DFT results

An In atom (neighbours O at 2.05, 2.12, 2.18, 2.19 and 2.22 Å; nearest metal Zn at 3.06 Å; 4.6 Å from the defect) at an O vacancy with one H 2.5 Å away (charge 0; as H on metal; the missing O was bonded to 3 In; the metals nearest to the vacant site are In at 2.1 Å, In at 2.1 Å, In at 2.2 Å, Zn at 2.9 Å and Ga at 3.5 Å) in melt-quenched amorphous InGaZnO4 (quench rate 3 K/ps) was studied in HSE06 on r²SCAN geometries (remark: not checked against measurements; a learned potential made the glass; it may ionize in a larger cell; this method's Ga and In couplings were 30 to 70% too small in two measured radicals; the isotropic part lacks core polarization; this form is never the stable one in HSE06), where its Fermi contact term for ¹¹⁵In equals 167 MHz, its smallest-magnitude principal value of the ¹¹⁵In hyperfine tensor equals 162 MHz, its ¹¹⁵In hyperfine coupling tensor principal component (intermediate in magnitude) equals 163 MHz and its strongest principal hyperfine coupling to the indium-115 nucleus equals 176 MHz.

Within DFT (r2SCAN), an In atom (neighbours O at 2.12, 2.17, 2.19 and 2.52 Å; nearest metal Zn at 3.09 Å; 2.81 Å from the defect) with the most spin in its sphere at an O vacancy holding one H (charge 0; as H on metal; the missing O was bonded to 1 In, 1 Ga and 2 Zn; nearest metals Ga at 1.9 Å, Zn at 2.0 Å, Zn at 2.3 Å, In at 2.8 Å and Ga at 3.6 Å) in amorphous In-Ga-Zn oxide (In:Ga:Zn = 1:3:6) (remark: not checked against measurements; a learned potential made the glass; it may ionize in a larger cell; this method's Ga and In couplings were 30 to 70% too small in two measured radicals; the isotropic part lacks core polarization; this form is never the stable one in HSE06) is found to have a Fermi contact term for ¹¹⁵In of 5857 MHz, a smallest-magnitude principal value of the ¹¹⁵In hyperfine tensor of 5794 MHz, a ¹¹⁵In hyperfine coupling tensor principal component (intermediate in magnitude) of 5797 MHz and a strongest principal hyperfine coupling to the indium-115 nucleus of 5979 MHz.

An In atom (neighbours O at 2.11, 2.13, 2.16 and 2.22 Å; nearest metal In at 3.13 Å; 1.75 Å from the defect) with the most spin in its sphere at an O vacancy (charge +1; the missing O was bonded to 2 In and 1 Ga; nearest metals In at 1.8 Å, In at 2.2 Å, Ga at 2.8 Å, In at 3.2 Å and In at 3.5 Å) in a-In–Ga–Zn–O with cation ratio In:Ga:Zn = 10:1:1 was studied in LAK on r²SCAN geometries (remark: not checked against measurements; a learned potential made the glass; it may ionize in a larger cell; the isotropic part lacks core polarization; this form is never the stable one in HSE06), where its Fermi contact term for ¹¹⁵In equals 4554 MHz, its smallest-magnitude principal value of the ¹¹⁵In hyperfine tensor equals 4455 MHz, its ¹¹⁵In hyperfine coupling tensor principal component (intermediate in magnitude) equals 4467 MHz and its strongest principal hyperfine coupling to the indium-115 nucleus equals 4741 MHz.